Computed values

formula & space group & system & method & remark & result \\
\hline
+2 charged peroxide defect (self-trapped holes) in amorphous indium gallium zinc oxide (In:Ga:Zn = 1:1:2) & - & - & r²SCAN & a learned potential made the glass; not checked against measurements, and a related check on crystals missed & standard deviation over sites at the top of the valence band of the transition level (+2/0) 0.09 eV; standard deviation over sites at the top of the valence band of the transition level above valence band (+2/0) 0.09 eV \\
the asymmetric 78° grain boundary (1 -3 -1)/(-4 2 -1) in MnP-type RhSi & - & - & RPBE & not checked against measurements; a lower structure may exist & grain boundary energy 0.95 J/m² \\
pristine TiN(100) & - & reaction SiMe3(NHSiMe3) → C6H18NSi2* + H* (by C-H scission, with the H going to the surface's N; SiMe3(NHSiMe3) = hexamethyldisilazane), 1.16 nm² cell & optB88-vdW//r2SCAN+rVV10 & r2SCAN+rVV10 missed its lab check on barriers & activation barrier (from the adsorbed state) 1.17 eV; transition-state energy (relative to the separated reactants) 0.18 eV \\
aqueous SiH$_2$(SiH$_3$)-H + H2O reaction (Si-H cleavage, Si cluster model) & - & 3 further explicit waters, in pure water, direct path with no adduct & DLPNO-CCSD(T)/CBS//B3LYP-D4 plus ωB97M-V/SMD solvation & this method missed its lab check & Gibbs energy of the reactant complex relative to the separated reactants (25 °C) 21.6 kJ/mol; Gibbs energy of the transition state relative to the separated reactants (Si-O forms, Si-H breaks and 4 H transfers, 25 °C) 145.9 kJ/mol; Gibbs energy of the product complex relative to the separated reactants (25 °C) -30.9 kJ/mol \\
InGaZnO4 & P2/m & Rh on Ga's site, Ga and Zn ordered in rows, charge +1, spin 1/2, about Cs symmetry, nucleus: Rh with 5 O at 1.86 to 2.05 Å, part of the defect and with the most spin & PBEsol on HSE06 geometries & transition-metal guests' couplings missed their lab check; the orbital term is left out, and may be large & isotropic ¹⁰³Rh hyperfine coupling a 27.7 MHz; axial ¹⁰³Rh hyperfine coupling b (A∥ = a + 2b) 22.6 MHz \\
TaF5 & C2/m & - & rev-vdW-DF2 & has imaginary modes & highest phonon frequency, without LO-TO splitting 736 cm-1; zero-point energy 0.054 eV/atom; vibrational entropy at 298 K per mole of formula units 166.6 J/(mol K) \\
gaseous Mn(nacnac)2 & - & nacnac: N,N'-dimethyl-2,4-pentanediiminato & ωB97M-V//PBE0-D3(BJ) & - & ground-state spin multiplicity 6 \\
aqueous cleavage of the Si-N bond of Si(OH)3-N(SiH3)2 (a cluster model of silicon nitride) by water (helped by NH4⁺) & - & 3 further explicit waters, etchant at 1 mol/L, associative path & PBE0-D3(BJ)/SMD//B3LYP-D4 & this method missed its lab check & Gibbs energy of the reactant complex relative to the separated reactants (25 °C) 15.0 kJ/mol; Gibbs energy of the first transition state relative to the separated reactants (Si-O forms and H transfer, 25 °C) 97.0 kJ/mol; Gibbs energy of the intermediate relative to the separated reactants (adduct, 25 °C) 93.3 kJ/mol; Gibbs energy of the product complex relative to the separated reactants (25 °C) -3.5 kJ/mol \\
amorphous 1:2:1 indium-gallium-zinc oxide & - & O atom (bonded to 2 Ga and 1 Zn; 3.75 Å from the defect) at interstitial H (charge +1; as a hydroxyl; nearest metals Ga at 2.4 Å, Ga at 2.4 Å, Ga at 2.7 Å, Ga at 2.8 Å and Ga at 3.2 Å) & LAK on r2SCAN geometries & such values missed their lab check; a learned potential made the glass; includes a lasting rearrangement of the glass & quadrupole coupling C_Q of ¹⁷O 2.66 MHz \\
[Hf(HO$_2$)$_2$(O$_2$)(OH)$_2$]²⁻(aq) & - & distorted pentagonal bipyramidal, singlet, ligand bound by 4 O and 1 OH, protonated at O and coordinated O; ligand, in any protonation state: peroxide & B3LYP-D4/C-PCM with no outer waters & - & highest harmonic wavenumber 3845 cm-1 \\
SiH$_4$ on a fluorinated rutile GeO$_2$(110) slab with 5.6 terminal and 5.6 bridging F per square nanometre & - & coverage 0.93 per nm², reacted: split into SiH2F2 (with F2 from the surface, unbound) and H2 (unbound), 2 Si-H bonds opened and 1 H-H bond formed & RPBE-D3//r2SCAN+rVV10 & not checked against measurements; electrons probably enter the slab's conduction band, so it's sensitive to the cell and method; depends on the slab's thickness; other products may be lower & reactive adsorption energy from the gas (negative if exothermic) -1.13 eV \\
ligand-dissociation step Mo(cyclo[CCHCHCHCH])* ⟶ Mo* + cyclo[CCHCHCHCH]* at the Mo(110) surface & - & - & rev-vdW-DF2 & this method puts whole depositions too far uphill & reaction energy (each species adsorbed separately) -0.05 eV \\
amorphous In-Zn oxide (In:Zn = 1:3) & - & O atom (bonded to 3 In and 2 Zn; to 2 In and 2 Zn without the defect; 3.72 Å from the defect) at an O vacancy holding one H (charge -1; as H on metal; the missing O was bonded to 3 In and 1 Zn; nearest metals In at 1.7 Å, Zn at 2.0 Å, Zn at 2.2 Å, Zn at 2.7 Å and Zn at 3.0 Å) & r²SCAN & such values missed their lab check; a learned potential made the glass; it may ionize in a larger cell; metals trap two of the electrons, and in HSE06 such forms are almost never as stable as charge +1 & quadrupole coupling C_Q of ¹⁷O -1.39 MHz; field-gradient asymmetry η 0.54 \\
SiMe3(NMe2) adsorbed on bare monoclinic HfO2(-111) & - & coverage 0.76 per nm², intact & ωB97M-V//r2SCAN+rVV10 & not checked against measurements & adsorption energy (negative if bound) -1.52 eV \\
AbA BaB AbA configuration of a WSe$_2$/MoSe$_2$/WSe$_2$ heterostack (bottom → top) & - & sites lettered from the bottom, anions in capitals, strained to a common lattice & DFT-LDA & not checked against measurements & lattice constant 3.250 Å; electrostatic potential step (vacuum above minus below) 0.0 mV; out-of-plane 2D polarization (positive upward) 0.000 pC/m \\
the gas-phase reaction CCl → C + Cl & - & - & PBE0-D3(BJ) & - & bond dissociation enthalpy at 298 K 420.6 kJ/mol; reaction entropy at 298 K and 1 bar 99 J/(mol K) \\
cyclo[CH(SiH)CHCHCHCH](a) → Cp(a) + SiH(a) step on a CoSi(100) slab with mixed Co–Si termination & - & - & harmonic transition-state theory on RPBE//rev-vdW-DF2 & - & log10 of the forward rate constant in s⁻¹ (200 °C) 7.3; log10 of the forward rate constant in s⁻¹ (300 °C) 8.5; log10 of the forward rate constant in s⁻¹ (400 °C) 9.4; log10 of the backward rate constant in s⁻¹ (300 °C, per site at unit coverages) 8.1 \\
gas-phase ligand-exchange reaction NbI$_5$ + Si$_2$H$_6$ → NbHI$_4$ + SiH$_3$SiH$_2$I & - & - & transition-state theory with Eckart tunneling on PW6B95-D3(BJ)//ωB97X-D3(BJ) & not checked against measurements & log10 of the rate constant in cm³ molecule⁻¹ s⁻¹ (100 °C, high-pressure limit) -21.2; log10 of the rate constant in cm³ molecule⁻¹ s⁻¹ (200 °C, high-pressure limit) -19.8; log10 of the rate constant in cm³ molecule⁻¹ s⁻¹ (300 °C, high-pressure limit) -19.0; log10 of the rate constant in cm³ molecule⁻¹ s⁻¹ (400 °C, high-pressure limit) -18.3 \\
β-gallium oxide & C2/m & nitrogen in an interstitial position (N$_{\mathrm{i}}$), charge +2, spin 1/2, about C1 symmetry, nucleus: Ga with 6 O at 1.90 to 2.05 Å, 2.77 Å from the atom with the most spin & DD-PBE0 on HSE06 geometries & - & quadrupole coupling eQVzz/h of ⁶⁹Ga 7.76 MHz; net spin on the atom (in its Voronoi cell) 0.014 electrons \\
low quartz (silica) & - & silicon-site platinum (Pt$_{\mathrm{Si}}$), net spin 1 μB at charge -1 and 0 μB at charge -2, in a metastable form at charge -2 & r²SCAN & such energies were too low in their lab check & vertical emission energy if radiative (electron capture at charge -1) 0.83 eV; vertical photoionization energy (electron release from charge -2) 2.91 eV; vertical emission energy if radiative (hole capture at charge -2) 3.69 eV; vertical photoionization energy (hole release from charge -1) 5.77 eV \\
orthorhombic Hf$_2$Al$_3$ & Fdd2 & r2SCAN structure, axes c < a < b & r2SCAN + spin-orbit coupling & - & ballistic conductance per area (across the (111) plane) 0.446 ×10¹⁵ S/m² \\
Mg in place of one Al atom 4.4 Å below the Al/Ir-terminated IrAl(110) surface & - & - & r2SCAN+rVV10 on rescaled rev-vdW-DF2 geometries & the same calculation in rev-vdW-DF2 missed its lab check on pure metals & substitution energy (Mg taken from solid Mg, Al returned to solid Al) 0.81 eV \\
hydrogen-passivated Si(100)-2×1 surface with a single H on every dimer atom & - & O atom (in CO2; bonded to C) of reacted CO2 (inserted into a surface Si-Si bond), coverage 0.85 per nm² & HSE06 ΔSCF on r2SCAN+rVV10 geometries & other products may be lower; less sure, as electrons probably drifted into a level that the hole pulls down & core-level O 1s binding energy (from the vacuum level of the adsorbate-free surface, calibrated to one measured line) 535.66 eV \\
amorphous 3:1:1 indium-gallium-zinc oxide & - & Zn atom (bonded to 4 O; 2.50 Å from the defect) at interstitial H (charge -1; as a hydroxyl; nearest metals Zn at 2.5 Å, Ga at 2.5 Å, Zn at 2.5 Å, In at 2.6 Å and In at 2.8 Å) & LAK on r2SCAN geometries & such values missed their lab check; a learned potential made the glass; it may ionize in a larger cell; metals trap two of the electrons, and in HSE06 such forms are almost never as stable as charge +1; includes a lasting rearrangement of the glass & quadrupole coupling C_Q of ⁶⁷Zn -27.4 MHz \\